Formula; Space group; Method; Polycrystalline P-wave velocity V_P [km s⁻¹]; Transverse elastic wave velocity v_t of the polycrystalline material [km s⁻¹]; θ_D from the elastic constants C_ij [K]
Be2PdBr6; C2/m; optB86b-vdW, from the elastic constants; 2.25; 1.23; 127